{"compound": "tetragonal LaAgBiF", "space_group": "P4/nmm, No. 129", "method": "PBEsol", "DOS near E_F (about ±0.2 eV) [states/eV per atom]": 0.036}
{"compound": "Pt2AgNiSi4", "space_group": "Pm", "system": "+3% biaxial strain in the (001) plane", "method": "PBEsol", "DOS near E_F (about ±0.2 eV) [states/eV per atom]": 0.321, "strain energy E_s [meV atom⁻¹]": 15.31, "⟨σ_∥⟩ (tension positive) [GPa]": 5.381}
{"compound": "orthorhombic Co5RuAl6", "space_group": "Cmmm, No. 65", "method": "r2SCAN", "Debye temperature Θ_D from the average sound velocity [K]": 672.1}
{"compound": "EuPtAl2", "space_group": "Cmcm", "method": "r2SCAN", "cell volume per atom [Å^3/atom]": 21}
{"compound": "monoclinic C2H9N4O4As", "space_group": "Cc, No. 9", "system": "at 0.5 GPa", "method": "DD-r²SCANH", "calculated E_g^dir [eV]": 8.576}
{"compound": "tetragonal Rb4NaInLi2Te4", "space_group": "I-42m, No. 121", "method": "PBEsol", "frequency of the lowest Γ-point optical mode (negative values denote imaginary frequencies) [cm^-1]": 15.85}
{"compound": "tetragonal ordered SrMg0.25Zn0.75", "space_group": "I41/amd, No. 141", "method": "AM05", "remark": "doubtful: it includes the strain energy of another functional's geometry", "ΔH_f [eV atom⁻¹]": 0.0}
{"compound": "Bi2SbGaS6", "space_group": "R3m", "method": "r²SCAN+D3(BJ)-ATM", "calculated energy gap [eV]": 0.9}
{"compound": "tetragonal Cu2CaGeTe4", "space_group": "I-4, No. 82", "method": "B1WC", "calculated energy gap [eV]": 0.8}
{"compound": "Y2CoPt", "space_group": "P4/mmm", "method": "v2-sregTM", "DOS near E_F (about ±0.2 eV) [states/eV per atom]": 0.445, "mean Fermi velocity ⟨v_F⟩ [10⁵ m/s]": 6.061, "degree of spin polarisation around E_F [%]": 31.67, "highest spin magnetic moment among all atomic sites [μ_B]": 1.316}
{"compound": "Fe2Pt2CoNi2", "space_group": "C2/m", "system": "on the lattice of Fe2Pt2PdNi2", "method": "PBEsol", "DOS near E_F (about ±0.2 eV) [states/eV per atom]": 0.966, "degree of spin polarisation around E_F [%]": -66.57, "highest spin magnetic moment among all atomic sites [μ_B]": 2.839}
{"compound": "triclinic C17H10FN3O2", "space_group": "P-1, No. 2", "system": "at 4.5 GPa", "method": "DD-r²SCANH", "calculated energy gap [eV]": 3.8}
{"compound": "tetragonal BaYFe2O5", "space_group": "P4/mmm, No. 123", "method": "HSE06", "remark": "not the ground state", "DOS near E_F (about ±0.2 eV) [states/eV per atom]": 0.064, "degree of spin polarisation around E_F [%]": -100, "highest spin magnetic moment among all atomic sites [μ_B]": 3.925}
{"compound": "orthorhombic ordered NaSi0.75Ge0.25", "space_group": "Pmm2, No. 25", "system": "-1% biaxial strain in the (010) plane", "method": "LDA", "DOS near E_F (about ±0.2 eV) [states/eV per atom]": 0.260}
{"compound": "monoclinic ordered NbMo0.5W0.5Se4", "space_group": "Pm, No. 6", "method": "MVS", "DOS near E_F (about ±0.4 eV) [states/eV per atom]": 0.371}
{"compound": "trigonal Ga4Al2PSb5", "space_group": "P3m1, No. 156", "method": "r2SCAN", "cell volume per atom [Å^3/atom]": 27}
{"compound": "tetragonal Ca2MgAg4Ga3", "space_group": "P-4m2, No. 115", "method": "PET-MAD-S 1.6 (machine-learned potential)", "C44 [GPa]": 26.14, "Voigt-Reuss-Hill Poisson ratio ν_VRH": 0.397}
{"compound": "orthorhombic lead(II) metavanadate", "space_group": "Pmma, No. 51", "method": "MACE-MPA-0 (machine-learned potential)", "cell volume per atom [Å^3/atom]": 12}
{"compound": "LuYAsSb", "space_group": "R3m", "method": "MACE-MPA-0 (machine-learned potential)", "frequency of the lowest Γ-point optical mode (negative values denote imaginary frequencies) [cm^-1]": 101.5}
{"compound": "tetragonal FePt2Ni", "space_group": "P4/mmm, No. 123", "method": "LDA", "orbital part of the moment on the most strongly magnetic element [μ_B]": 0.091}
{"compound": "triclinic Sc10CoRu", "space_group": "P-1, No. 2", "method": "MACE-MPA-0 (machine-learned potential)", "bulk modulus K [GPa]": 57}
{"compound": "Y6CoBiSb", "space_group": "P-6", "system": "+3% biaxial strain in the (10-10) plane", "method": "LDA", "remark": "doubtful: the average over energy may be far from the value at the Fermi level itself, and can even change the other way", "DOS near E_F (about ±0.2 eV) [states/eV per atom]": 1.317}
{"compound": "monoclinic Cu3AgZn2Si2Te8", "space_group": "C2, No. 5", "system": "+1% biaxial strain in the (010) plane", "method": "r2SCAN", "maximum first-shell bond length around copper [angstrom]": 2.584, "lattice strain Δd/d_0 of the (010) planes [%]": -1.167}
{"compound": "tetragonal BaYFe4O7", "method": "MACE-MPA-0 (machine-learned potential)", "cell volume per atom [Å^3/atom]": 14}